DFT results

* zirconium silicide (ZrSi<sub>2</sub>) (Cmcm), native zirconium interstitial: r2SCAN (remark: not checked against measurements; a lower path may exist) activation volume of migration along the b axis 2.5 Å3, effective attempt frequency ν* from the Vineyard formula, b direction 80 THz